Calculated properties

At the DFT (r2SCAN) level, Sr2PdPt (space group #11) shows a Pt-site Vzz of 18.1 ×10²¹ V/m² and an electric field gradient asymmetry η at the platinum nucleus of 0.41.
At the DFT (r2SCAN) level, Sr2AuO2F (space group #166) shows an Au-site Vzz of -48.2 ×10²¹ V/m² and an electric field gradient asymmetry η at the gold nucleus of 0.00.
At the r2SCAN+rVV10 level, HgI3 (space group #5) shows a Hg-site Vzz of 9.94 ×10²¹ V/m², an electric field gradient asymmetry η at the mercury nucleus of 0.61, a magnitude of the Hg quadrupole coupling constant of 93.1 MHz and a frequency of the uppermost Hg NQR line of 49.4 MHz.
At the DFT (r2SCAN) level, BaPt4Au8 (space group #139) shows a Pt-site Vzz of -15.9 ×10²¹ V/m² and an electric field gradient asymmetry η at the platinum nucleus of 0.68.
At the DFT (r2SCAN) level, BaCaAu (space group #61) shows an Au-site Vzz of 7.78 ×10²¹ V/m², an electric field gradient asymmetry η at the gold nucleus of 0.84, a magnitude of the Au quadrupole coupling constant of 103 MHz and a frequency of the uppermost Au NQR line of 57.1 MHz.
According to DFT (r2SCAN), HfZr2IrAu2In3 (space group #38) has an Ir-site Vzz of -2.05 ×10²¹ V/m², an electric field gradient asymmetry η at the iridium nucleus of 0.51, a magnitude of the Ir quadrupole coupling constant of 40.5 MHz and a frequency of the uppermost Ir NQR line of 21.1 MHz.
According to DFT (r2SCAN), LaAuGa3 (space group Cmcm) has an Au-site Vzz of 2.58 ×10²¹ V/m² and an electric field gradient asymmetry η at the gold nucleus of 0.66.
According to r2SCAN+rVV10, ordered Hg0.5Zn0.5Se (space group #160) has a Hg-site Vzz of -4.41 ×10²¹ V/m², an electric field gradient asymmetry η at the mercury nucleus of 0.00, a magnitude of the Hg quadrupole coupling constant of 41.3 MHz and a frequency of the uppermost Hg NQR line of 20.7 MHz.
At the DFT (r2SCAN) level, Rh6PtCu (space group #12) shows a Pt-site Vzz of -4.62 ×10²¹ V/m² and an electric field gradient asymmetry η at the platinum nucleus of 0.33.
At the DFT (r2SCAN) level, SrIrTeO6 (space group #149) shows an Ir-site Vzz of -30.8 ×10²¹ V/m² and an electric field gradient asymmetry η at the iridium nucleus of 0.31.
At the DFT (r2SCAN) level, Y2AuB2 (space group #65) shows an Au-site Vzz of 4.20 ×10²¹ V/m², an electric field gradient asymmetry η at the gold nucleus of 0.64, a magnitude of the Au quadrupole coupling constant of 55.5 MHz and a frequency of the uppermost Au NQR line of 29.6 MHz.
At the DFT (r2SCAN) level, TaMn2Pt (space group P4/mmm) shows a Pt-site Vzz of 4.62 ×10²¹ V/m² and an electric field gradient asymmetry η at the platinum nucleus of 0.00.
At the DFT (r2SCAN) level, Y2RhAuC (space group #123) shows an Au-site Vzz of -7.00 ×10²¹ V/m² and an electric field gradient asymmetry η at the gold nucleus of 0.00.
At the r2SCAN+rVV10 level, AuBi3 (space group #11) shows an Au-site Vzz of 5.24 ×10²¹ V/m², an electric field gradient asymmetry η at the gold nucleus of 0.52, a magnitude of the Au quadrupole coupling constant of 69.3 MHz and a frequency of the uppermost Au NQR line of 36.2 MHz.
At the DFT (r2SCAN) level, IrZn2 (space group #62) shows an Ir-site Vzz of -5.75 ×10²¹ V/m², an electric field gradient asymmetry η at the iridium nucleus of 0.86, a magnitude of the Ir quadrupole coupling constant of 114 MHz and a frequency of the uppermost Ir NQR line of 63.3 MHz.
According to DFT (r2SCAN), Mn3IrGe (space group #198) has an Ir-site Vzz of 6.81 ×10²¹ V/m² and an electric field gradient asymmetry η at the iridium nucleus of 0.93.
According to r2SCAN+rVV10, C16H12Cu2HgI4N2S (space group #15) has a Hg-site Vzz of 15.6 ×10²¹ V/m², an electric field gradient asymmetry η at the mercury nucleus of 0.26, a magnitude of the Hg quadrupole coupling constant of 146 MHz and a frequency of the uppermost Hg NQR line of 73.9 MHz.
According to DFT (r2SCAN), Mg8PtBi2 (space group #12) has a Pt-site Vzz of -12.1 ×10²¹ V/m² and an electric field gradient asymmetry η at the platinum nucleus of 0.55.
According to DFT (r2SCAN), La2Ir2Sn (space group #15) has an Ir-site Vzz of 29.2 ×10²¹ V/m² and an electric field gradient asymmetry η at the iridium nucleus of 0.71.
According to r2SCAN+rVV10, BaMnC (space group #129) has a Ba-site Vzz of -19.9 ×10²¹ V/m², an electric field gradient asymmetry η at the barium nucleus of 0.00, a magnitude of the Ba quadrupole coupling constant of 114 MHz, a frequency of the uppermost Ba NQR line of 56.8 MHz, a Mn-site Vzz of 5.32 ×10²¹ V/m² and an electric field gradient asymmetry η at the manganese nucleus of 0.00.
At the DFT (r2SCAN) level, MgRhPt2 (space group Cmmm) shows a Pt-site Vzz of 10.4 ×10²¹ V/m² and an electric field gradient asymmetry η at the platinum nucleus of 0.54.
At the DFT (r2SCAN) level, Pd2Cu9Au (space group #123) shows an Au-site Vzz of -1.41 ×10²¹ V/m² and an electric field gradient asymmetry η at the gold nucleus of 0.00.
According to DFT (r2SCAN), MnPtAu2 (space group #123) has a Pt-site Vzz of -6.27 ×10²¹ V/m² and an electric field gradient asymmetry η at the platinum nucleus of 0.20.
At the DFT (r2SCAN) level, hunchunite (Au2Pb) shows an Au-site Vzz of -21.3 ×10²¹ V/m², an electric field gradient asymmetry η at the gold nucleus of 0.00, a magnitude of the Au quadrupole coupling constant of 281 MHz and a frequency of the uppermost Au NQR line of 141 MHz.